Calculated properties

gaseous W(PF3)2, name: bis(trifluorophosphine)tungsten by ωB97M-V//ωB97X-D3(BJ) => ground-state multiplicity 3
gaseous RhCp(N2)⁺, cation of: (cyclopentadienyl)(dinitrogen)rhodium by ωB97M-V//ωB97X-D3(BJ) => ground-state multiplicity 2
gaseous PtF6 by ωB97M-V//ωB97X-D3(BJ) => ground-state multiplicity 3
gaseous AlH2(NMe3)⁺, cation of: dihydrido(trimethylamine)aluminium by ωB97M-V//ωB97X-D3(BJ) => ground-state multiplicity 1
gaseous CoI by ωB97M-V//PBE0-D3(BJ) (remark: spin-orbit coupling is treated only roughly) => spin multiplicity of the ground state 3
gaseous MoCp(OH)⁻, anion of: (cyclopentadienyl)(hydroxo)molybdenum by ωB97M-V//ωB97X-D3(BJ) => ground-state multiplicity 2
gaseous GeS, name: germanium monosulfide by ωB97M-V//ωB97X-D3(BJ) => ground-state multiplicity 1
gaseous RhBr(CO)3⁺, cation of: bromotricarbonylrhodium by ωB97M-V//ωB97X-D3(BJ) => ground-state multiplicity 2
gaseous RuS, name: ruthenium monosulfide by ωB97M-V//ωB97X-D3(BJ) => ground-state multiplicity 5
gaseous LuS⁻, anion of: lutetium monosulfide by ωB97M-V//ωB97X-D3(BJ) => ground-state multiplicity 1
gaseous Ir(CO)(PH3)⁻, anion of: carbonyl(phosphine)iridium by ωB97M-V//ωB97X-D3(BJ) => ground-state multiplicity 1
gaseous TiF⁻, anion of: titanium monofluoride by ωB97M-V//ωB97X-D3(BJ) => ground-state multiplicity 3
gaseous Nb(NtBu)⁻, anion of: (tert-butylimido)niobium by ωB97M-V//ωB97X-D3(BJ) => ground-state multiplicity 3
gaseous Mo(NH2)4 by ωB97M-V//PBE0-D3(BJ) => spin multiplicity of the ground state 1
gaseous Ru(dmbd)(CO)⁺, cation of: carbonyl(2,3-dimethylbutadiene)ruthenium by ωB97M-V//ωB97X-D3(BJ) => ground-state multiplicity 2
gaseous InMe(dmp)⁻, anion of: (3-dimethylaminopropyl)(methyl)indium by ωB97M-V//ωB97X-D3(BJ) => ground-state multiplicity 1
gaseous OsCp2 by ωB97M-V//PBE0-D3(BJ) => spin multiplicity of the ground state 1
gaseous Co(CO)2⁻, anion of: dicarbonylcobalt by ωB97M-V//ωB97X-D3(BJ) (remark: a ground state's spin is unsure; spin-contaminated) => ground-state multiplicity 1
gaseous BMe2 by ωB97M-V//PBE0-D3(BJ) => spin multiplicity of the ground state 2
gaseous Ir(SiH2Cl)Cl2 by ωB97M-V//ωB97X-D3(BJ) => ground-state multiplicity 3
gaseous Ru(OMe)2⁻, anion of: dimethoxoruthenium by ωB97M-V//ωB97X-D3(BJ) => ground-state multiplicity 4
gaseous AsHF⁻, anion of: fluorohydridoarsenic by ωB97M-V//ωB97X-D3(BJ) => ground-state multiplicity 1
gaseous WCl5(thf), thf: tetrahydrofuran by ωB97M-V//PBE0-D3(BJ) => spin multiplicity of the ground state 2
gaseous TeO2Br⁺, rearranged, cation of: bromodioxotellurium by ωB97M-V//ωB97X-D3(BJ) => ground-state multiplicity 1